Simulation summary

With DD-RSH-CAM, we obtain for nickel replacing indium (Ni<sub>In</sub>) in ordered In<sub>0.25</sub>Al<sub>0.75</sub>As [P-43m] (atomically ordered alloy) a d<sub>NN</sub>(Ni–As) at q = 0 of 2.48 Å, a displacement of Ni from the lattice site in charge state 0 of 0.04 Å, a d<sub>NN</sub>(Ni–As) at q = -1 of 2.46 Å and a displacement of Ni from the lattice site in charge state -1 of 0.11 Å.